Calculated properties

gaseous Ni(EtCp)F, name: (ethylcyclopentadienyl)fluoronickel | B2GP-PLYP-D3(BJ)//ωB97X-D3(BJ) (remark: the singlet is spin-contaminated, so the true gap is probably about twice this) | electronic energy of the singlet relative to the triplet 0.55 eV
gaseous IrCp(N2), name: (cyclopentadienyl)(dinitrogen)iridium | B2GP-PLYP-D3(BJ)//ωB97X-D3(BJ) (remark: the singlet is spin-contaminated, so the true gap is probably about twice this) | electronic energy of the singlet relative to the triplet 0.13 eV
gaseous NBr2⁻, triplet, in loosely held pieces, anion of: nitrogen dibromide | r²SCAN-D4//ωB97X-D3(BJ) | electronic energy of the singlet relative to the triplet 0.50 eV
gaseous WOF⁺, triplet, cation of: fluorooxotungsten | ωB97M-V//ωB97X-D3(BJ) (remark: the singlet is spin-contaminated, so the true gap is probably about twice this) | electronic energy of the singlet relative to the triplet 0.28 eV
gaseous Mo(NtBu)(NH2)⁻, triplet, anion of: amido(tert-butylimido)molybdenum | B2GP-PLYP-D3(BJ)//ωB97X-D3(BJ) (remark: the singlet is spin-contaminated, so the true gap is probably about twice this; spin-contaminated) | electronic energy of the singlet relative to the triplet 0.22 eV
gaseous IrI2⁺, triplet, cation of: iridium diiodide | r²SCAN-D4//ωB97X-D3(BJ) (remark: the singlet is spin-contaminated, so the true gap is probably about twice this; a ground state's spin is unsure) | electronic energy of the singlet relative to the triplet 0.15 eV
gaseous Rh(CO)(NH3)⁺, triplet, cation of: ammine(carbonyl)rhodium | PBE0-D3(BJ)//ωB97X-D3(BJ) (remark: the singlet is spin-contaminated, so the true gap may differ much; a ground state's spin is unsure) | electronic energy of the singlet relative to the triplet 0.17 eV
gaseous RhBr4⁻, triplet, anion of: rhodium tetrabromide | r²SCAN-D4//ωB97X-D3(BJ) (remark: a ground state's spin is unsure) | electronic energy of the singlet relative to the triplet 0.35 eV
gaseous Sb(OEt), name: ethoxoantimony | B2GP-PLYP-D3(BJ)//ωB97X-D3(BJ) (remark: the singlet is spin-contaminated, so the true gap is probably about twice this) | electronic energy of the singlet relative to the triplet 0.28 eV
gaseous Rh(hfac), name: (hexafluoroacetylacetonato)rhodium | r²SCAN-D4//ωB97X-D3(BJ) (remark: the singlet is spin-contaminated, so the true gap may differ much; a ground state's spin is unsure) | electronic energy of the singlet relative to the triplet 0.02 eV
gaseous MoOCl2, name: dichlorooxomolybdenum | ωB97M-V//ωB97X-D3(BJ) (remark: the singlet is spin-contaminated, so the true gap is probably about twice this) | electronic energy of the singlet relative to the triplet 0.27 eV
gaseous WSCl⁺, triplet, cation of: chlorosulfidotungsten | B2GP-PLYP-D3(BJ)//ωB97X-D3(BJ) (remark: the singlet is spin-contaminated, so the true gap is probably about twice this; spin-contaminated) | electronic energy of the singlet relative to the triplet 0.18 eV
gaseous W(OMe)3⁻, triplet, anion of: trimethoxotungsten | PBE0-D3(BJ)//ωB97X-D3(BJ) | electronic energy of the singlet relative to the triplet 0.51 eV
gaseous Ir(CO)(N2)⁺, triplet, cation of: carbonyl(dinitrogen)iridium | ωB97M-V//ωB97X-D3(BJ) (remark: the singlet is spin-contaminated, so the true gap is probably about twice this) | electronic energy of the singlet relative to the triplet 0.22 eV
gaseous Ir(SiH3), name: (silyl)iridium | PBE0-D3(BJ)//ωB97X-D3(BJ) (remark: the singlet is spin-contaminated, so the true gap is probably about twice this) | electronic energy of the singlet relative to the triplet 0.25 eV
gaseous Ru(Me-amd)(CO)⁺, triplet, cation of: carbonyl(N,N'-dimethylacetamidinato)ruthenium | B2GP-PLYP-D3(BJ)//ωB97X-D3(BJ) | electronic energy of the singlet relative to the triplet 0.06 eV
gaseous RhI, name: rhodium monoiodide | PBE0-D3(BJ)//ωB97X-D3(BJ) (remark: the singlet is spin-contaminated, so the true gap is probably about twice this) | electronic energy of the singlet relative to the triplet 0.34 eV
gaseous WFCl, name: chlorofluorotungsten | PBE0-D3(BJ)//ωB97X-D3(BJ) (remark: the singlet is spin-contaminated, so the true gap is probably about twice this; a ground state's spin is unsure) | electronic energy of the singlet relative to the triplet 0.24 eV
gaseous Ir(OH), name: hydroxoiridium | PBE0-D3(BJ)//ωB97X-D3(BJ) (remark: the singlet is spin-contaminated, so the true gap is probably about twice this) | electronic energy of the singlet relative to the triplet 0.27 eV
gaseous TiOF⁻, triplet, anion of: fluorooxotitanium | ωB97M-V//ωB97X-D3(BJ) (remark: the singlet is spin-contaminated, so the true gap may differ much; a ground state's spin is unsure) | electronic energy of the singlet relative to the triplet 0.06 eV
gaseous TiCl⁺, triplet, cation of: titanium monochloride | B2GP-PLYP-D3(BJ)//ωB97X-D3(BJ) (remark: the singlet is spin-contaminated, so the true gap is probably about twice this) | electronic energy of the singlet relative to the triplet 0.46 eV
gaseous TiEt⁺, triplet, rearranged, cation of: ethyltitanium | PBE0-D3(BJ)//ωB97X-D3(BJ) (remark: the singlet is spin-contaminated, so the true gap is probably about twice this) | electronic energy of the singlet relative to the triplet 0.44 eV
gaseous Si(OMe)⁻, triplet, anion of: methoxosilicon | r²SCAN-D4//ωB97X-D3(BJ) (remark: the singlet is spin-contaminated, so the true gap is probably about twice this) | electronic energy of the singlet relative to the triplet 0.15 eV
gaseous HfF⁻, triplet, anion of: hafnium monofluoride | ωB97M-V//ωB97X-D3(BJ) (remark: the singlet is spin-contaminated, so the true gap is probably about twice this; more diffuse functions might bind the anion more; the ion is at best metastable) | electronic energy of the singlet relative to the triplet 0.18 eV